Computed values

Ca4NiO5 in No. 26 by HSE06 (remark: the magnetic order is undecided) -> site magnetic moment (max.) 1.71 Bohr magnetons, volume magnetization μ0M 0.00 T, magnetic energy difference ΔE = E_other − EFM (lowest-energy other order) -13 meV per magnetic atom
Sr2Mg3O5 in No. 12 by r²SCAN -> mean atomic volume 12.6 Å³ per atom
CeICl in No. 186 by r2SCAN+U (remark: the magnetic order is undecided) -> site magnetic moment (max.) 1.33 Bohr magnetons, volume magnetization μ0M 0.00 T, magnetic energy difference ΔE = E_other − EFM (lowest-energy other order) 0.0 meV per magnetic atom
Ba3RhSe5 in No. 12 by r²SCAN -> mean atomic volume 30.7 Å³ per atom
Th2COTe in No. 119 by HSE06 -> calculated minimum direct band gap 1.81 eV
CrRu2Rh2 in Cmcm by PBEsol+DMFT at 600 K with a fixed double counting -> percentage of magnetic-ion-derived states at the poorer edge of the DMFT gap Eg, reported as 0 if Eg is zero or set by a wide band 0.00 %
Sr3MnAsF5 in P63mc by HSE06 -> site magnetic moment (max.) 4.01 Bohr magnetons, volume magnetization μ0M 0.00 T, magnetic energy difference ΔE = E_other − EFM (lowest-energy other order) -93 meV per magnetic atom
Cu3InO6 in No. 166 by r²SCAN (remark: the magnetic order is undecided) -> site magnetic moment (max.) 0.07 Bohr magnetons, volume magnetization μ0M 0.00 T, abs(P(EF)) 61 %, magnetic energy difference ΔE = E_other − EFM (lowest-energy other order) 0.0 meV per magnetic atom